Computed values

At the r2SCAN+rVV10 level, KBa4Sb3O (I4/mcm, no. 140) (at 600 kelvin) shows a phonon thermal conductivity of 0.66 W/(m·K), a phonon thermal conductivity of the isotopically pure crystal of 0.67 W/(m·K), a phonon thermal conductivity for a grain size of 100 nm of 0.55 W/(m·K), a lattice thermal diffusivity (D_lat) of 0.58 mm²/s, a C_V/V of 1.14 MJ/(m³ K) and a heat-capacity-weighted mean anharmonic linewidth relative to frequency (%) of 4.7. According to r2SCAN, CaHfGe2O7 (C2) (remark: signs depend on the cell's orientation) has a r43^ion of -5.09 pm/V, a r41^ion of 3.90 pm/V, a r32^ion of -1.28 pm/V, a r61^ion of 0.92 pm/V, a r52^ion of 0.67 pm/V and a r22^ion of -0.68 pm/V. At the r2SCAN level, LiTa3O8 (C2/c) shows an rms vibrational amplitude of lithium along a single axis at T = 298 K of 0.147 Å, an rms vibrational amplitude of tantalum along a single axis at T = 298 K of 0.063 Å and an rms vibrational amplitude of oxygen along a single axis at T = 298 K of 0.078 Å. According to r2SCAN and r2SCAN+rVV10, AuInTe2 (I-42m, no. 121) has a static dielectric constant of 11.3. According to PBEsol, L12 Mn3Sb (Pm-3m) has a current-weighted electron mean free path at 300 K of 4.3 nm and a current spin polarization (majority spin positive) of 8 %. According to r2SCAN, bixbyite-type promethium(III) oxide has a constant-volume specific heat (Cv, 298 K) of 0.308 J g⁻¹ K⁻¹. At the HSE06 + SOC level, NbNiAs (Pnma) shows a n_i at 300 K of 2.3e+20 cm⁻³, a n_i at 600 K of 3.4e+20 cm⁻³ and a n_i at 900 K of 5.2e+20 cm⁻³. At the HSE06 + SOC level, positive charge carriers (holes) in Na2Mg2FeH8 (Pbam, no. 55) (remark: The holes are so heavy that they may hop rather than move in bands, which the calculation assumes) shows a 900 K Seebeck coefficient when doped to 1e+18 carriers per cubic centimeter of 879 μV/K, a 900 K Seebeck coefficient when doped to 1e+19 carriers per cubic centimeter of 681 μV/K, a 900 K Seebeck coefficient when doped to 1e+20 carriers per cubic centimeter of 483 μV/K and a 900 K Seebeck coefficient when doped to 1e+21 carriers per cubic centimeter of 288 μV/K.